Calculated properties

With r2SCAN shifted to the HSE06 gap, we obtain for KZnSF (P6₃mc, No. 186) a refractive index perpendicular to the c axis at 589 nm of 1.98 and an index of refraction for c-polarized light (589 nm) of 1.73. Calculations on Li2Bi(CO3)(PO4) (P21) with r2SCAN shifted to the HSE06 gap + SOC yield an index of refraction at 589 nm along a principal axis tilted 21° from a of 1.79, a nb(589 nm) of 1.82 and a refractive index n for 589 nm light polarised at 11° to the c axis of 1.92. With r2SCAN+U shifted to the HSE06 gap, we obtain for KIn₂WF₈ (C2/m, No. 12) an index of refraction for c-polarized light (589 nm) of 0.11, a nb(589 nm) of 1.69 and a refractive index at 589 nm normal to the bc plane of 1.71. Calculations on Pb₂YbSbO₆ (C2/m, No. 12) with r2SCAN shifted to the HSE06 gap yield a nb(589 nm) of 2.13, a refractive index n for 589 nm light polarised at 20° to the c axis of 2.14 and an index of refraction at 589 nm along a principal axis tilted 15° from a of 2.16. With r2SCAN+rVV10 shifted to the HSE06 gap, we obtain for BiSCl (Pnma) an index of refraction for a-polarized light (589 nm) of 2.95, a nb(589 nm) of 2.89 and an index of refraction for c-polarized light (589 nm) of 2.80. With r2SCAN shifted to the HSE06 gap, we obtain for CaBi₂F₈ (C2/m, No. 12) a n (λ = 589 nm, E nearly ⊥ ab) of 1.74, an index of refraction at 589 nm along a principal axis tilted 7° from a of 1.77 and a nb(589 nm) of 1.78. Calculations on Tl₂ReO₂F₄ (C2/m, No. 12) with r2SCAN+rVV10 shifted to the HSE06 gap yield a refractive index n for 589 nm light polarised at 32° to the c axis of 1.87, a nb(589 nm) of 1.95 and an index of refraction at 589 nm along a principal axis tilted 34° from a of 2.34. Calculations on Sr3TeO4I2 (Amm2) with r2SCAN shifted to the HSE06 gap yield an index of refraction for a-polarized light (589 nm) of 2.04, a nb(589 nm) of 2.04 and an index of refraction for c-polarized light (589 nm) of 1.94.